First-principles data

formula  case  method  remark  ECoN in cation layer 1 from the surface (mean of both sides)
freestanding ZrO$_2$ membrane with (010) faces and 2 cation layers, derived from the polar oIII polymorph (Pca2_1)  c as the polar axis, 2 O removed from each side per 27 Å² cell, 2 F added for every O removed  r2SCAN+rVV10  not checked against measurements; it may have no barrier to the lower form; only metastable  6.2